DFT results

L12 VRh3(100)/orthorhombic AlGaN2(100) [wurtzite (11-20)] interface by r2SCAN+rVV10 with HSE06 band edges (remark: this method failed a lab check: a barrier's change between two metals on one substrate) -> Ec − EF at the interface 1.85 eV, EF − Ev at the interface 2.54 eV
tetragonal TaP(001)/tetragonal SnO2(110) interface by r2SCAN+rVV10 with HSE06 band edges (remark: this method failed a lab check: a barrier's change between two metals on one substrate) -> Ec − EF at the interface -0.525 eV, EF − Ev at the interface 3.38 eV
hexagonal Ti2AlC(0001)/β-Zr2N2S(0001) interface by r2SCAN+rVV10 with HSE06 band edges (remark: this method failed a lab check: a barrier's change between two metals on one substrate) -> Ec − EF at the interface -0.209 eV, EF − Ev at the interface 1.64 eV
R-3m Ti5Al2C3(0001) on P63/mmc BN(0001) by r2SCAN+rVV10 with HSE06 band edges (remark: this method failed a lab check: a barrier's change between two metals on one substrate) -> Ec − EF at the interface 1.83 eV, EF − Ev at the interface 3.68 eV
P-6m2 WC(10-10) on F-43m GaSb(110), fit 2 by r2SCAN+rVV10 with HSE06 band edges (remark: this method failed a lab check: a barrier's change between two metals on one substrate) -> Ec − EF at the interface 0.134 eV, EF − Ev at the interface 0.480 eV
Ba contact to SiGe(110) by r2SCAN with HSE06 band edges -> Ec − EF at the interface 0.644 eV, EF − Ev at the interface 0.390 eV
tetragonal MoSi2(101)/tetragonal GeO2(110) interface, fit 3 by r2SCAN+rVV10 with HSE06 band edges (remark: this method failed a lab check: a barrier's change between two metals on one substrate) -> Ec − EF at the interface 0.383 eV, EF − Ev at the interface 3.37 eV
Fd-3m ZrW2(110) on F-43m ZnSe(110) by r2SCAN+rVV10 with HSE06 band edges (remark: this method failed a lab check: a barrier's change between two metals on one substrate) -> Ec − EF at the interface 0.335 eV, EF − Ev at the interface 2.01 eV
monolayer MoSe2 on Co(10-10) by r2SCAN+rVV10 with HSE06 band edges (remark: this method failed a lab check: a barrier's change between two contacts, against spectra) -> Ec − EF at the interface 0.719 eV, EF − Ev at the interface 1.09 eV
B1 ErAs(100)/cubic SrTiO3(100) interface by r2SCAN+rVV10 with HSE06 band edges (remark: this method failed a lab check: a barrier's change between two metals on one substrate; 4f levels left out) -> Ec − EF at the interface 0.279 eV, EF − Ev at the interface 3.06 eV
cubic LuPd(111)/hexagonal AlN(11-20) interface, fit 2 by r2SCAN+rVV10 with HSE06 band edges (remark: this method failed a lab check: a barrier's change between two metals on one substrate) -> Ec − EF at the interface 2.82 eV, EF − Ev at the interface 2.82 eV
orthorhombic YSi(111)/tetragonal ZnF2(110) interface by r2SCAN+rVV10 with HSE06 band edges (remark: this method failed a lab check: a barrier's change between two metals on one substrate) -> Ec − EF at the interface 0.306 eV, EF − Ev at the interface 5.85 eV
C49 HfGe2(010)/kesterite-type Cu2ZnGeTe4(001) interface by r2SCAN+rVV10 with HSE06 band edges (remark: this method failed a lab check: a barrier's change between two metals on one substrate) -> Ec − EF at the interface 0.0923 eV, EF − Ev at the interface 0.297 eV
ZrO2(210) (polar orthorhombic hafnia type)/Nb(110) interface by r2SCAN+rVV10 with HSE06 band edges -> Ec − EF at the interface 1.27 eV
antifluorite-type Li2O(111)/Tl(0001) interface by r2SCAN+rVV10 with HSE06 band edges -> Ec − EF at the interface 4.83 eV
orthorhombic Pd3B(001)/cubic CaS(100) interface by r2SCAN+rVV10 with HSE06 band edges (remark: this method failed a lab check: a barrier's change between two metals on one substrate) -> Ec − EF at the interface 1.18 eV, EF − Ev at the interface 2.21 eV
fluorite-type ThO2(111)/Ti(0001) interface by r2SCAN+rVV10 with HSE06 band edges -> Ec − EF at the interface 1.68 eV
orthorhombic SrSn(010)/B1 KF(100) interface by r2SCAN+rVV10 with HSE06 band edges (remark: this method failed a lab check: a barrier's change between two metals on one substrate) -> Ec − EF at the interface 0.819 eV, EF − Ev at the interface 7.58 eV
Fm-3m ZrN(100) on R-3c GaF3(11-20) by r2SCAN+rVV10 with HSE06 band edges (remark: this method failed a lab check: a barrier's change between two metals on one substrate) -> Ec − EF at the interface 0.284 eV, EF − Ev at the interface 7.48 eV
α-Ti3AlC2(0001)/B3 AlSb(100) interface by r2SCAN+rVV10 with HSE06 band edges (remark: this method failed a lab check: a barrier's change between two metals on one substrate) -> Ec − EF at the interface 0.728 eV, EF − Ev at the interface 0.826 eV
ML GeS on a HfSiS electrode by r2SCAN+rVV10 with HSE06 band edges (remark: this method failed a lab check: a barrier's change between two contacts, against spectra) -> Ec − EF at the interface 1.36 eV, EF − Ev at the interface 1.03 eV
P-3m1 ZrTe2(0001) on P42/mnm SnO2(110) by r2SCAN+rVV10 with HSE06 band edges (remark: this method failed a lab check: a barrier's change between two metals on one substrate) -> Ec − EF at the interface -0.226 eV, EF − Ev at the interface 3.08 eV
cubic YP(100)/cubic ZnSe(100) interface by r2SCAN+rVV10 with HSE06 band edges (remark: this method failed a lab check: a barrier's change between two metals on one substrate) -> Ec − EF at the interface 1.38 eV, EF − Ev at the interface 0.957 eV
ScSi contact to AlSb(110) by r2SCAN with HSE06 band edges (remark: this method failed a lab check: a barrier's change between two contacts on one III–V crystal; this method failed a lab check: a barrier's change between two nitrides or other such compounds on Si or Ge) -> Ec − EF at the interface 0.775 eV, EF − Ev at the interface 0.797 eV